H-terminated Si(110) (apart from the reaction site), band of the Si-H stretch of SiH bonded to three Si (mixed with the As-H stretch of AsH2 bonded to Si; 3 modes per cell) at the reacting site after the step AsH3(g) → AsH2* + H* (at two bonded surface atoms (bare Si and bare Si)), 1.3 nm² cell
functional: PBEsol
remark: the product may have lower forms
harmonic wavenumber (intensity-weighted mean): 2085 cm-1

Ge(100)-(2×1):H with one H bonded to each Ge of every dimer, band of the skeletal bend at N bonded to two C and Hf (mixed with the torsion of CH3 bonded to C; skeletal bend at Hf bonded to Ge and three N; the lower in wavenumber of 2 such; one mode per cell) at the reacting site after the step Ge-H* + Hf(NEtMe)4 → Ge-Hf(NEtMe)3* + HNEtMe, 1.3 nm² cell
functional: r2SCAN+rVV10
remark: the product may have lower forms
harmonic wavenumber: 327 cm-1
harmonic wavenumber with D in place of H: 282 cm-1

α-cristobalite SiO2(101) surface with 4.9 single silanol groups per nm², band of the symmetric Hf-O stretch of O bonded to C and Hf (mixed with the O-C stretch of CH3 bonded to O; one mode per cell) at the reacting site after the step O-Hf(OMe)3* + H2O → O-Hf(OH)(OMe)2* + MeOH (earlier: Hf(OMe)4 monomer binds at O-H and loses OMe as MeOH), 1.6 nm² cell
functional: rev-vdW-DF2
remark: such values missed their lab check in r2SCAN+rVV10; the product may have lower forms; less sure, as it couples to atoms that were held
harmonic wavenumber: 490 cm-1

clean (0001) surface of ruthenium, band of the Ru-O stretch of O bonded to C and Ru (2 modes per cell) at the reacting site after the step W(CO)6 → W(CO)5* + CO*, 1.0 nm² cell
functional: rev-vdW-DF2
remark: such values missed their lab check in r2SCAN+rVV10; the product may have lower forms
harmonic wavenumber (intensity-weighted mean): 315 cm-1

aminated m-HfO2(001) carrying 3.8 μ2-NH2 and 3.8 μ2-OH per nm², band of the N-H stretch of weakly hydrogen-bonded NH bonded to two Hf and Si (one mode per cell) at the reacting site after the step N-H* + SiMe3(NMe2) → N-SiMe3* + HNMe2, 1.1 nm² cell
functional: rev-vdW-DF2
remark: such values missed their lab check in r2SCAN+rVV10; the product may have lower forms
harmonic wavenumber: 3288 cm-1

wurtzite GaN (P63mc), B on Ga's site next to Ca on Ga's site, charge 0, Cs symmetry, local vibrational mode: the 2nd highest of 9
functional: RPBE at r2SCAN's lattice
harmonic wavenumber: 936 cm-1

NH2/H-terminated AlN(10-10) (one NH2 on each surface Al, one H on each surface N), band of the rock of CH3 bonded to C (mixed with the rock of CH3 bonded to N; the higher in wavenumber of 2 such; 2 modes per cell) at the reacting site after the step N-H* + Hf(NEtMe)4 → N-Hf(NEtMe)3* + HNEtMe, 0.9 nm² cell
functional: PBEsol
remark: the product may have lower forms
harmonic wavenumber (intensity-weighted mean): 1051 cm-1

a-Al2O3 with 7.2 surface OH sites per nm², band of the O-H stretch of hydrogen-bonded OH bonded to two Al (the higher in wavenumber of 2 such; one mode per cell) at the reacting site before the step O-H* + HfCl4 → O-HfCl3* + HCl, 1.1 nm² cell
functional: PBEsol
remark: such values missed their lab check in r2SCAN+rVV10; one small patch, and a learned potential made the glass; other bonds also changed, which the equation doesn't show
harmonic wavenumber: 3333 cm-1

a-InGaZnO4 with 6.9 surface OH sites per nm², band of the Mo-O stretch of O bonded to Ga and Mo (mixed with the Ga-O stretch of O bonded to Ga and Mo; bend of OH bonded to two Zn; one mode per cell) at the reacting site before the step O-H* + O-MoO2Cl* → (O)2MoO2* + HCl (earlier: MoO2Cl2 binds at O-H and loses Cl as HCl), 1.2 nm² cell
functional: r2SCAN+rVV10
remark: such values missed their lab check in r2SCAN+rVV10; one small patch, and a learned potential made the glass
harmonic wavenumber: 841 cm-1
harmonic wavenumber with D in place of H: 838 cm-1

HfZrO4 (Pc, No. 7), complex formed by nitrogen substituting for oxygen and silicon substituting for hafnium (NO–SiHf), polar orthorhombic phase, Hf and Zr in alternate (001) planes, charge -1, at a 4-fold site of O, C1 symmetry, local vibrational mode: the 3rd highest of 3
functional: RPBE at r2SCAN's lattice
remark: its lab check passed, but had no case like this
harmonic wavenumber: 836 cm-1

β-Si3N4(0001) with surface densities of 6.0 nm⁻² for OH and 6.0 nm⁻² for NH, band of the bend of OH bonded to Si (one mode per cell) at the reacting site after the step O-H* + SiMe3(NMe2) → O-SiMe3* + HNMe2, 1.5 nm² cell
functional: r2SCAN+rVV10
remark: such values missed their lab check in r2SCAN+rVV10; the product may have lower forms
harmonic wavenumber: 1018 cm-1
harmonic wavenumber with D in place of H: 778 cm-1

clean (110) surface of tungsten, band of the antisymmetric W-C stretch of C bonded to O and three W (mixed with the skeletal bend at C bonded to O and three W; the lower in wavenumber of 2 such; one mode per cell) at the reacting site after the step Mo(CO)6 → Mo(CO)5* + CO*, 1.1 nm² cell
functional: rev-vdW-DF2
remark: such values missed their lab check in r2SCAN+rVV10; the product may have lower forms
harmonic wavenumber: 340 cm-1

clean (110) surface of tantalum, band of the bend of CH bonded to two C and Ta (mixed with the C-C stretch of CH bonded to two C and Ta; bend of CH bonded to two C and two Ta; the higher in wavenumber of 2 such; one mode per cell) at the reacting site after the step RuCp2 → Ru(C5H5)* + C5H5*, 1.2 nm² cell
functional: rev-vdW-DF2
remark: such values missed their lab check in r2SCAN+rVV10; the product may have lower forms
harmonic wavenumber: 1280 cm-1

adsorbate-free wurtzite ZnO(10-10), band of the symmetric Mo-O stretch of O bonded to Mo and three Zn (mixed with the Zn-O stretch of O bonded to Mo and three Zn; one mode per cell) at the reacting site after the step MoO2Cl2 → MoO2Cl* + Cl*, 1.3 nm² cell
functional: rev-vdW-DF2
remark: such values missed their lab check in r2SCAN+rVV10; the product may have lower forms
harmonic wavenumber: 573 cm-1

A-La2O3, complex formed by interstitial oxygen and interstitial oxygen (O_i–O_i), charge -2, at a 6-fold site of O, C1 symmetry, local vibrational mode: the highest of 6, mainly a stretch of O-O
functional: RPBE at r2SCAN's lattice
remark: its lab check passed, but had no case like this
harmonic wavenumber (70-site cell, one k-point): 875 cm-1

clean (001) surface of Si0.5Ge0.5, 2×1-reconstructed, band of the Si-H stretch of SiH3 bonded to Si (the lower in wavenumber of 2 such; one mode per cell) at the reacting site after the step Si2H6(g) → Si2H5* + H* (at the two atoms of one dimer (bare Si and bare Si)), 2.5 nm² cell
functional: r2SCAN+rVV10
remark: the product may have lower forms
harmonic wavenumber: 2157 cm-1
anharmonic wavenumber (Morse estimate): 2076 cm-1
harmonic wavenumber with D in place of H: 1544 cm-1